Simulation summary

- Cd3ZnSe4 [P-4m2]: BLYP mh* (harmonic average over directions) 0.134 m0
- V₅RuSi₂ [P-4m2, No. 115]: WC mean density of states in a window of roughly ±0.2 eV centred on EF 0.516 states/eV per atom
- BaBiO₂I [I4mm, No. 107], under +4.5% shear between [100] and [001]: DFT (PBEsol) lowest zone-center optical phonon frequency (negative if imaginary) 52.50 1/cm, average high-frequency dielectric constant 5.880, static refractive index n(0) averaged over directions 2.425
- NbSi₂C₃ [I-4m2, No. 119]: r2SCAN meta-GGA (remark: doubtful) basal-plane resistivity due to electron-phonon scattering at 300 K 107.2 μΩ·cm, c-axis ρe-ph at 300 K 304.0 μΩ·cm, λ 1.322, 300 K electron mean free path 1.444 nm
- W₂SO₅ [P4mm, No. 99], ε_biax = +1% in the (110) plane: HSE06 hybrid DFT volume 19.6 Å^3/atom
- Sn₅SSe₂Te₂ [I4mm, No. 107], lattice fixed to that of Pb₅SSe₂Te₂: CAM-B3LYP+SOC calculated direct gap Eg,dir 2.595 eV
- Li₃O [P-31m, No. 162]: r2SCAN meta-GGA (remark: doubtful) basal-plane resistivity due to electron-phonon scattering at 300 K 33.74 μΩ·cm, c-axis ρe-ph at 300 K 71.51 μΩ·cm, λ 0.137, 300 K electron mean free path 17.94 nm
- Y3GeSe2 [C2/m]: DFT-LDA mean density of states in a window of roughly ±0.4 eV centred on EF 0.313 states/eV per atom
- ZrFeRhGa [F-43m], +1.5% biaxial strain in the (001) plane: LDA (VWN) calculated bandgap 0.00 eV
- In₃Bi₂ [P-3m1, No. 164]: HSE06 hybrid DFT enthalpy of formation 0.01 eV/atom
- Sr₃Ca₂Bi₂O₂ [P-4m2, No. 115]: vdW-DF-cx enthalpy of formation -1.92 eV/atom
- Ag₂PbCl₄ [C2/m, No. 12]: DFT (PBEsol) K0 24 GPa